Simulation summary

V3W5 (Im-3m), -0.75% biaxial strain in the (110) plane; PBEsol; V/N: 14.5 Å^3/atom
Al3P2As (I-4m2, tetragonal), ε_biax = +0.5% in the (110) plane; PBEsol; V/N: 21.4 Å^3/atom
FePtNi (I4mm, tetragonal); PBEsol; V/N: 12.4 Å^3/atom
wurtsalt ZnZrN2; r2SCAN; V/N: 12.3 Å^3/atom